First-principles data

transition-state theory on r²SCAN+rVV10 run on a-HfO2 (6.7 OH/nm²), dichlorobis(cyclopentadienyl)hafnium adsorbed on a full inhibitor layer of aniline (bound by aniline + OH* → C6H6N* + H2O; 4.2 per nm²), 1.19 nm² cell, gas at 10 Pa (remark: not checked against measurements; one patch of a glass that a learned potential made; with estimated vibrations) finished: log10 of the fractional coverage of physisorbed or chemisorbed intact molecules in equilibrium with the gas at 250 °C, not counting reactions = -7.6
r²SCAN+rVV10 run on Si2Cl6 on the bare copper (111) surface, coverage 1.14 per nm², reacted: split into Si2Cl5 (on Cu) and Cl (on Cu), 1 Si-Cl bond opened (remark: this method missed its lab check; other products may be lower) finished: reactive adsorption energy from the gas (negative if exothermic) = -2.01 eV
ωB97M-V//r²SCAN+rVV10 run on non-crystalline AlOF, reaction Al* + 3 F* + 3 Hacac(g) → Al vacancy + Al(acac)3(g) + 3 HF(g) at a top Al atom (originally bonded to 4 F and 2 O), in a rebuilt form of the surface, 1.39 nm² cell (remark: r2SCAN+rVV10 missed its lab check on which materials etch; one site of one small amorphous model) finished: overall ΔE per removed atom = 4.06 eV
GGA-PBEsol run on V_La on La-terminated C15-Al2La(331), ideal cut, lowest-energy termination (remark: not checked against measurements; this ideal face wouldn't be stable in equilibrium) finished: E_f^eff at 300 °C (relative to stoichiometric bulk) = 0.84 eV
r²SCAN run on amorphous In-Ga oxide (In:Ga = 3:1), 14 O atoms (those within 4 Å of the defect) at an O vacancy (charge +2; the missing O was bonded to 3 In and 1 Ga; nearest metals In at 2.2 Å, Ga at 2.3 Å, In at 2.3 Å, In at 2.8 Å and Ga at 3.1 Å) (remark: not checked against measurements; a learned potential made the glass; without the cell's charged background, about 0.2 eV higher per unit of positive charge) finished: average initial-state O 1s BE shift vs. the same atoms in the defect-free cell = 0.27 eV
r²SCAN-D4//ωB97X-D3(BJ) run on gaseous OsCl, name: osmium monochloride (remark: not checked against measurements; includes a large, rough spin-orbit shift) finished: vertical ionization energy = 8.65 eV, adiabatic ionization potential = 8.63 eV, EA_v = 1.58 eV, adiabatic electron affinity (AEA) = 1.77 eV
transition-state theory on rev-vdW-DF2//r²SCAN+rVV10 run on Cl-terminated Si(100)-(2×1) (one Cl per dimer atom), etch step (*Si)2SiCl2 + HF(g) → (*Si)SiCl2F + *SiH (HF breaking the Si-Si back bond; once the site has reacted with 1 Cl2), 1.18 nm² cell (remark: r2SCAN+rVV10 missed its lab check on barriers; includes the strain of a crowded layer) finished: log₁₀ of the barrier-crossing rate (s⁻¹ per free site) from the gas phase at 25 °C and 1 Torr = -13.6, log₁₀ of the barrier-crossing rate (s⁻¹ per free site) from the gas phase at 250 °C and 1 Torr = -6.7, log₁₀ of the barrier-crossing rate (s⁻¹ per free site) from the gas phase at 600 °C and 1 Torr = -3.0, log10(k/s⁻¹) for barrier crossing from the adsorbed state at 25 °C = -6.8
transition-state theory on r²SCAN+rVV10 run on clean (0001) facet of Ru, reaction HfCp(NMe2)3 → C11H22HfN3* + H* (by C-H scission; HfCp(NMe2)3 = (cyclopentadienyl)tris(dimethylamido)hafnium), 1.01 nm² cell, gas at 10 Pa (remark: this method missed its lab check on sticking probabilities; crowded by its periodic images) finished: log10 of the net turnover frequency in s⁻¹ at 150 °C, neglecting competing reactions = 4.1, log10 of the net turnover frequency in s⁻¹ at 250 °C, neglecting competing reactions = 4.1, log10 of the net turnover frequency in s⁻¹ at 350 °C, neglecting competing reactions = 4.0, log10 of the net turnover frequency in s⁻¹ at 450 °C, neglecting competing reactions = 4.0